Calculated properties

Within r2SCAN+rVV10, ordered Sr₀.₆₂₅Ca₀.₃₇₅Te in #166 (at 300 K) is found to have a frequency at which the normalised accumulated lattice thermal conductivity reaches 50% of 50 cm⁻¹ and a frequency at which the normalised accumulated lattice thermal conductivity reaches 90% of 91 cm⁻¹. SnAu₂BaSe₃S in #1 was studied in r2SCAN and r2SCAN+rVV10, where its high-frequency dielectric constant ε_∞ equals 7.13, its ionic contribution to the dielectric constant equals 5.60, its index of refraction (n) equals 2.67, its linear birefringence equals 0.407, its sub-gap reflectivity R equals 0.207 and its clamped-ion polarisability equals 36.0 Å³ per formula unit.